Computed values

Crystal  Space group  System  Functional  Remark  Equilibrium activation energy Q for diffusion via Nb vacancies in the Nb-rich limit, measured from its lowest-energy site [eV]  Q (V_C mechanism, equilibrium, Nb-rich, from the most stable site) [eV]  Q (V_Nb mechanism, equilibrium, C-rich, from the most stable site) [eV]  Equilibrium activation energy Q for diffusion via C vacancies in the C-rich limit, measured from its lowest-energy site [eV]
niobium(IV) carbide  Fm-3m  Cd impurity, rich limits set by the pure elements or spontaneous vacancies, ignoring other compounds  r2SCAN meta-GGA  this method missed its lab check; this route is in doubt  6.75  5.12  6.69  5.31